Simulation summary

* reactant adduct in the vapor-phase ligand-exchange step TiH2Br2 + AlH3 → TiH3Br + AlH2Br, multiplicity = 1: PW6B95-D3(BJ)//ωB97X-D3(BJ) (remark: not checked against measurements) enthalpy at 298 K relative to the separated reactants -162.3 kJ/mol
* SiH3(NMe2) adsorbed on hydroxylated monoclinic ZrO2(001), with 7.5 bridging OH per nm², coverage 0.93 per nm², reacted: SiC2H10N (with H from the surface, on O and Zr): ωB97M-V//r2SCAN+rVV10 (remark: not checked against measurements; other products may be lower) reactive adsorption energy from the gas (negative if exothermic) -1.24 eV
* w-aluminum nitride, substitutional B impurity at the Al site paired with a substitutional S impurity at the N site, charge 0, spin 1/2, about Cs symmetry, nucleus: Al with 4 N at 1.86 to 1.90 Å, 4.81 Å from the atom with the most spin, mean of 2 alike: PBEsol on HSE06 geometries (remark: this charge is never the stable one; the isotropic part lacks core polarization) isotropic ²⁷Al hyperfine coupling a 25.4 MHz, axial ²⁷Al hyperfine coupling b (A∥ = a + 2b) 0.73 MHz
* Sn at the S site of monolayer SnS in its puckered, phosphorene-type phase (free-standing): dielectric-dependent range-separated hybrid r2SCAN (remark: a charge is only barely stable; such values missed their lab check) transition level above valence band (+1/0) 1.04 eV, transition level below conduction band (+1/0) 2.04 eV, transition level relative to the vacuum level (+1/0) -4.63 eV
* Co at the Σ3(112)[1-10] symmetric tilt GB in fcc Cu, GB solute coverage = 1.6 atoms nm⁻²: DFT-PBEsol (remark: the same calculation in r2SCAN missed its lab check; the solute's site lies off the boundary plane) segregation energy from its most stable site in bulk Cu (negative if bound) (most stable site) 0.05 eV
* reaction Cu(P(CH3)3)(acac)(g) + 2 [AlH(CH3)2]2(g) → CuAl(s) + Al(acac)(CH3)2(g) + 2 Al(CH3)3(g) + P(CH3)3(g) + 2 H2(g), acac: acetylacetonate: ωB97M(2) with measured sublimation enthalpies and rev-vdW-DF2's formation energy of the solid (remark: the same calculation in ωB97M-V missed its lab check) reaction enthalpy at 298 K -1.17 eV
* amorphous InGaZnO_x (In/Ga/Zn molar ratio 2/3/1), O atom (neighbours Ga at 1.81 Å (which has 4 O), In at 2.14 Å (5 O), In at 2.17 Å (4 O); 3.38 Å from the defect) at an O vacancy (charge 0; the missing O was bonded to 3 In; nearest metals In at 1.8 Å, In at 2.0 Å, In at 2.5 Å, Zn at 3.4 Å and Ga at 3.5 Å), broadening = 1 eV, energy calibrated to expt. ZnO peak: LAK with a full core hole on r2SCAN geometries (remark: not checked against measurements; a learned potential made the glass) peak cross-section of the O K-edge absorption (1st of 3 peaks) 0.88 Mb, peak cross-section of the O K-edge absorption (2nd of 3 peaks) 0.90 Mb, peak cross-section of the O K-edge absorption (3rd of 3 peaks) 0.50 Mb
* adsorbed SiF on the (100) surface of iridium, 1.19 nm² surface supercell: rev-vdW-DF2 (remark: lies above a mixture of thinner and denser layers in rev-vdW-DF2) mean formation energy per adsorbate (2.5 per nm², against HF(g), SiH4(g) and H2(g)) -4.20 eV
* Ti-doped polar orthorhombic HfO2 (Pca2₁) with Ti on 12.5% of cation sites, (001)-oriented film at -2% epitaxial strain, biaxial, one Hf28Ti4O64 special quasirandom structure, uniform switching in which polar layers become spacers and vice versa: DFT-r2SCAN (remark: not checked against measurements) switching barrier 88.3 meV per formula unit, energy of the reversed state relative to the start, with the dopants left in place -0.3 meV per formula unit, spontaneous polarization (half the charge switched along c) 60.4 μC/cm²
* penetration of atomic nitrogen into the silicon-terminated (021) surface of ZrSi2, axes c < a < b, the most weakly bound atom of an adsorbed layer of 4.9 N atoms/nm² (3 per cell), with the others left on the surface, from its most stable site up to 2.58 Å deep to that 2.58 to 5.16 Å deep: rev-vdW-DF2 (remark: not checked against measurements; a lower route may have been missed) overall barrier (without zero-point energy) 2.38 eV, zero-point correction to the barrier -0.03 eV, rate prefactor (300 °C) 9.9e+12 s⁻¹
* gas-phase conversion of CrO2Cl2 to CrO2ClI via protonolysis by HI with release of HCl: PBE0-D3(BJ)//ωB97X-D3(BJ) (remark: the same calculation in ωB97M-V missed its lab check on transition metals' reaction enthalpies) reaction enthalpy at 298 K -14.4 kJ/mol
* RuCl2(CO)3(a) → RuCl(CO)3(a) + Cl(a) on the Ru(0001) surface with a preadsorbed silicon density of 11.8 atoms/nm², 1.02 nm² surface supercell: optB88-vdW//rev-vdW-DF2 (remark: the same calculation in rev-vdW-DF2 missed its lab check on clean surfaces' barriers; the surface itself rearranges; an adsorbed state may be short-lived; it may split as it lands; the layer has a lower arrangement that the search missed; an earlier saddle may be higher) activation barrier from the adsorbed reactant 0.16 eV
* C (Fd-3m), Mn on C's site, net spin 1 μB at charge 0 and 0 μB at charge -1: DD-r2SCAN mass-weighted displacement ΔQ between the charge states (0/-1) 0.17 amu^½ Å, largest displacement of an atom between the charge states (0/-1) 0.01 Å
* aqueous cleavage of the Ge-O bond of Ge(GeH3)2(OH)-OGeH3 (a cluster model of germanium's native oxide) by water, neat H₂O, direct path not via an adduct, 3 added explicit H₂O: PBE0-D3(BJ)/SMD//B3LYP-D4 (remark: this method missed its lab check) Gibbs energy of the reactant complex relative to the separated reactants (25 °C) 6.2 kJ/mol, Gibbs energy of the transition state relative to the separated reactants (Ge-O forms, Ge-O breaks and 2 H transfers, 25 °C) 90.3 kJ/mol, Gibbs energy of the product complex relative to the separated reactants (25 °C) 13.0 kJ/mol
* baddeleyite-type hafnia, substitutional In impurity at the Hf site paired with a substitutional Sn impurity at the Hf site, charge -1, atom: Sn with 7 O at 2.04 to 2.43 Å, part of the defect: PBEsol ΔSCF on r2SCAN geometries (remark: such values missed their lab check, which had only other elements) core-level Sn 3d binding-energy shift (relative to Sn on Hf's site at charge 0) -0.22 eV
* trinickel aluminide (Pm-3m, #221), randomly placed Ni vacancies, defect concentration 8% on the Ni sublattice, 5.8 per 100 sites overall, FM starting configuration: LDA on PBEsol geometries (remark: any ferromagnetism of this host is weak, and may not be real) mean size of an atom's magnetic moment 0.04 μB, largest size of an atom's magnetic moment 0.10 μB
* amorphous oxide of In and Ga in the atomic ratio 2:1, Ga atom (neighbours O at 1.82, 1.86, 1.86 and 1.90 Å; nearest metal Ga at 2.90 Å; 3.57 Å from the defect) at interstitial H (charge +1; as a hydroxyl; nearest metals In at 2.5 Å, Ga at 2.6 Å, In at 2.6 Å, Ga at 2.8 Å and In at 2.8 Å): DFT-r2SCAN (remark: not checked against measurements; a learned potential made the glass; without the cell's charged background, about 0.2 eV higher per unit of positive charge; with the core hole its sign may differ) initial-state Ga 1s binding-energy shift (relative to its element's mean in the defect-free film) 0.20 eV, initial-state Ga 1s binding-energy shift (relative to the same atom without the defect) 0.30 eV
* Si2H6 adsorbed on Mo(321) precovered with 6.3 Br per nm², 1.11 nm² cell: rev-vdW-DF2 (remark: an adsorbed state may be short-lived; it may split as it lands) net Bader charge on the adsorbate -0.53 e, work function change on adsorption -0.05 eV, highest harmonic wavenumber of the adsorbate 2167 cm-1
* polar orthorhombic (Pca21) ZrO2 with Y on 6.25% of the cation sites and Cl on 3.12% of the anion sites, stress-free, one quasi-random Zr30Y2O62Cl2 cell, uniform polarization reversal with the polar and spacer layers swapping roles: DFT-r2SCAN (remark: not checked against measurements) energy of the reversed state relative to the start, with the dopants left in place 47.6 meV per formula unit, spontaneous polarization (half the charge switched along c) 42.3 μC/cm²
* the reaction Ni(CH2CHCH2)2* → Ni(CH2CHCH2)(CH2CCH2)* + H* on Si-terminated NiSi2(111) precovered with 2.6 N(CH3)2 per nm², 1.15 nm² cell: r2SCAN+rVV10//rev-vdW-DF2 (remark: the same calculation in rev-vdW-DF2 missed its lab check on clean surfaces' barriers; the barrier may be too low, as DFT didn't follow the whole path) activation barrier from the adsorbed reactant 1.63 eV, energy of the transition state relative to the gas-phase reactant -0.73 eV, energy of the transition state less that on the clean surface, both relative to the gas 0.95 eV
* clean MgO(100) with adsorbed C2H4, adsorbed without dissociation, 0.71/nm²: r2SCAN+rVV10 deformation energy of the surface 0.02 eV, deformation energy of the adsorbate 0.00 eV, interaction energy of the deformed adsorbate and surface -0.34 eV, nonlocal dispersion term of the adsorption energy -0.15 eV, zero-point energy change on adsorption 0.03 eV, highest harmonic wavenumber of the adsorbate 3226 cm-1
* unsupported w-AlN(0001) film (P6_3mc, 7 cation layers), 2×2 cell, 3 OH⁻ on the positive face and 3 H⁺ on the negative face, 1 In substituting Al per 33 Å² cell, dopants in the outermost cation layer of the negative face: PBEsol on r2SCAN+rVV10 geometries (remark: not checked against measurements) solution energy (taking up wurtzite InN and giving off wurtzite AlN) 0.633 eV per In
* iron disilicide (P4/mmm, #123), antisite disorder, LRO parameter η = 0.74 (η = 1 perfectly ordered, η = 0 random), spins initialized parallel: r2SCAN on PBEsol geometries (remark: not fully relaxed; this functional tends to overestimate metals' moments) density of states at the Fermi level 0.31 states/(eV atom), energy above the perfect crystal 0.209 eV/atom
* 2-atom indium cluster supported on bare β-Si3N4(0001), lowest in energy among the flat-lying isomers: r2SCAN+rVV10 (remark: the surface is metastable, as it has a lower form) shortest In-In distance within the cluster 2.81 Å, shortest distance to a surface N atom 2.35 Å, net Bader charge on the cluster 1.18 e, net Hirshfeld spin moment on the cluster 0.0 μB, adhesion energy against the free cluster frozen in this shape (positive if bound) 5.52 eV